First-principles data

DFT-LDA run on BaLa2FeO6 [R-3] finished: largest local magnetic moment (spin contribution) = 1.629 Bohr magnetons
PET-MAD-S 1.6 (machine-learned potential) run on trigonal Pb5SnSi2 [P3m1], at 1.5 GPa finished: volume per atom = 33.7 Å^3/atom